Formula  Symmetry  Method  Result
CsRbTc$_2$F$_{12}$  R$\bar{3}$m  r²SCAN  ρ 3.913 g/cm3; nearest-neighbor distance averaged over all atoms 2.018 angstrom; a 7.815 angstrom; average distance between Cs and its 12 nearest neighbours 3.142 angstrom
SrAgCu$_2$  R3m  r²SCAN  a 4.318 angstrom; cell parameter along the c axis 16.07 angstrom; ρ 6.192 g/cm3; nearest-neighbor distance averaged over all atoms 2.687 angstrom; separation of the closest pair of atoms 2.501 angstrom
Na$_2$LiRh$_3$S$_6$  R$\bar{3}$  HSE  computed VBM–CBM gap 2.1 eV
MnFe$_9$Co$_2$  P4/mmm  GGA-PBEsol  D(E) averaged from about 0.4 eV below to about 0.4 eV above E$_F$ 0.966 states/eV per atom; spin polarisation in the vicinity of the Fermi level 18.91 %; maximum local spin moment 2.540 μB